{"compound": "SnSi5", "space_group": "I-4m2", "system": "+3.6% uniaxial strain along [110]", "method": "DFT-PBEsol", "atomic volume [Å3/atom]": 22.5}
{"compound": "cubic TaC", "method": "PET-MAD-S 1.6 (machine-learned potential)", "remark": "without LO-TO splitting", "highest phonon wavenumber at q = 0 (without LO–TO splitting) [cm-1]": 516}
{"compound": "Mo2N", "space_group": "R-3m", "system": "at 8 GPa", "method": "DFT-HSE06", "frequency of the lowest Γ-point optical mode (negative values denote imaginary frequencies) [cm-1]": 139.6}
{"compound": "YScB4", "space_group": "Pmmm", "system": "1 + 1 superlattice", "method": "DFT-r2SCAN", "calculated bandgap energy [eV]": 0.00}